[r2SCAN+rVV10] amorphous SiO2 surface bearing 4.1 OH groups per nm², reaction O-H* + Ru(tmm)(CO)3 → O-Ru(CO)3(tmm·H)* (Ru(tmm)(CO)3 = tricarbonyl(trimethylenemethane)ruthenium), 1.45 nm² supercell (remark: not checked against measurements; one patch of a glass that a learned potential made; the reference surface relaxed to a lower form; the slab has a lower form): reaction energy to the adsorbed products, relative to the separated reactants = -1.12 eV
[rev-vdW-DF2] CH2CHCHCH2* + O* -> CH2CHCHCH* + OH* on Rh (111) (remark: not checked against measurements): reaction energy with each species adsorbed separately = 0.18 eV
[r2SCAN+rVV10] F-covered Mo(110) (3.6 F atoms per nm² on the terrace), etch step *MoOF3 + *F → MoOF4(g) (the Mo is an adatom, and takes F from the terrace), 1.12 nm² surface cell (remark: not checked against measurements): energy of reaction forming the adsorbed product, lowest-energy structure found = 0.55 eV
[optB88-vdW//rev-vdW-DF2] CF3CO(ads) → CF2CO(ads) + F(ads) on the Ru(0001) surface (remark: not checked against measurements): reaction energy with each species adsorbed separately = -0.47 eV
[r2SCAN+rVV10] clean (100)-oriented TiN surface, reaction RuO4 → RuO3* + O* at a full inhibitor layer of butanethiol (bound by BuSH → C4H9S* + ½ H2; 5.6 per nm²), 1.78 nm² supercell (remark: not checked against measurements; a surface atom is drawn up, over an unknown barrier; other bonds change too; the inhibitors move aside, over an unknown barrier; the reference layer relaxed to a lower form): reaction energy to the adsorbed products, relative to the separated reactants = -4.96 eV
[rev-vdW-DF2//r2SCAN+rVV10] 2×1-reconstructed Si(100) with both atoms of each dimer terminated by one H apiece, reaction Si-H* + MoO2Br2 → Si-(MoO2Br2·H)*, 1.18 nm² supercell (remark: not checked against measurements): reaction energy to the adsorbed products, relative to the separated reactants = -0.59 eV
[RPBE//rev-vdW-DF2] reaction Al(CH3)* + H* → Al* + CH4* on Al/Ni-terminated NiAl(110) (remark: this method puts whole depositions too far uphill): reaction energy with each species adsorbed separately = 0.60 eV
[optB88-vdW//rev-vdW-DF2] the reaction Si3H8* + Cl* → SiH3SiH2SiH2* + HCl* on Si-terminated NiSi2(111) (remark: not checked against measurements): reaction energy with each species adsorbed separately = 0.74 eV
[optB88-vdW//rev-vdW-DF2] scission of surface-bound CHNCH into surface-bound HCN and CH on the Al/Ir termination of IrAl(110) (remark: not checked against measurements): reaction energy with each species adsorbed separately = 0.58 eV
[rev-vdW-DF2] CH3CHOH(ads) → CH3CHO(ads) + H(ads) on the W(110) surface (remark: not checked against measurements): reaction energy with each species adsorbed separately = -1.30 eV
[rev-vdW-DF2] the reaction CO* → C* + O* on Ir(111) (remark: not checked against measurements): reaction energy with each species adsorbed separately = 1.25 eV